Relaxed structures from a DFT study of the reaction SiH2I2* → SiH2I* + I* on Si-terminated tetragonal MoSi2(112) precovered with 8.1 Cl per nm²

They can include metastable forms and reference structures, such as a clean host or a free molecule. Learned potentials proposed many of the starting structures, and made any amorphous part.

A slab (Cl10Mo24Si60), relaxed in rev-vdW-DF2 with the first 48 atoms held:
94
Lattice="12.8556 0 0 -3.222 9.6417 0 0 0 27.5" pbc="T T F"
Si 3.178 3.18 6
Si 9.606 3.18 6
Si -0.039 6.394 6
Si 6.389 6.394 6
Si 3.172 9.608 6
Si 9.6 9.608 6
Si 5.609 2.397 6.673
Si 12.036 2.397 6.673
Si 2.392 5.611 6.673
Si 8.82 5.611 6.673
Si -0.825 8.825 6.673
Si 5.603 8.825 6.673
Mo 1.581 1.583 7.321
Mo 8.009 1.583 7.321
Mo 4.793 4.797 7.321
Mo 11.22 4.797 7.321
Mo 1.576 8.011 7.321
Mo 8.004 8.011 7.321
Si 3.982 0.769 7.968
Si 10.41 0.769 7.968
Si 0.765 3.983 7.968
Si 7.193 3.983 7.968
Si 3.977 7.197 7.968
Si 10.404 7.197 7.968
Si 3.196 3.199 8.641
Si 9.624 3.199 8.641
Si -0.02 6.413 8.641
Si 6.407 6.413 8.641
Si 3.191 9.627 8.641
Si 9.619 9.627 8.641
Mo 5.597 2.385 9.289
Mo 12.024 2.385 9.289
Mo 2.38 5.599 9.289
Mo 8.808 5.599 9.289
Mo -0.836 8.813 9.289
Mo 5.591 8.813 9.289
Si 1.57 1.571 9.937
Si 7.997 1.571 9.937
Si 4.781 4.785 9.937
Si 11.209 4.785 9.937
Si 1.564 7.999 9.937
Si 7.992 7.999 9.937
Si 4 0.787 10.609
Si 10.428 0.787 10.609
Si 0.784 4.001 10.609
Si 7.212 4.001 10.609
Si 3.995 7.215 10.609
Si 10.423 7.215 10.609
Mo 9.604 3.193 11.226
Mo 3.171 9.623 11.234
Mo 3.202 3.179 11.252
Mo -0.026 6.41 11.266
Mo 6.405 6.392 11.283
Mo 9.605 9.604 11.265
Si -0.853 8.854 11.835
Si 5.604 2.377 11.887
Si 2.413 5.592 11.882
Si 8.761 5.657 11.88
Si 5.585 8.824 11.898
Si 12.005 2.364 12.035
Si 8.043 1.605 12.533
Si -1.477 4.722 12.53
Si 1.593 1.607 12.612
Si 1.665 8.052 12.636
Si 4.832 4.764 12.701
Si 8.043 8.018 12.794
Mo 3.987 7.215 13.123
Mo 4.022 0.807 13.229
Mo 10.379 0.791 13.198
Mo 7.266 3.934 13.202
Mo 0.871 4.02 13.169
Mo -2.387 7.22 13.167
Si 0.084 6.264 13.826
Si 6.285 6.693 13.83
Si -3.041 9.559 13.791
Si 3.206 3.155 13.88
Si 9.588 4.902 13.99
Si -0.39 8.487 14.231
Si 6.011 2.111 14.437
Si 2.949 9.28 14.416
Si 9.271 2.65 14.477
Si 2.755 5.492 14.52
Si 5.463 9.016 14.549
Si 11.785 1.343 15.144
Cl -0.049 3.244 15.442
Cl 6.784 5.287 15.381
Cl 2.941 1.646 15.562
Cl 9.954 6.347 15.636
Cl 2.222 8.754 16.343
Cl 5.839 2.461 16.493
Cl 9.148 2.698 16.581
Cl 2.703 5.313 16.598
Cl 5.654 8.636 16.603
Cl 11.928 0.619 17.069
